Ta2O5 (space group C2/m) | HSE06+BSE | median of the energy distribution of optical transitions 7.264 eV
2H-YCuO2 (space group P63/mmc) | MN15-L | median of the energy distribution of optical transitions 6.649 eV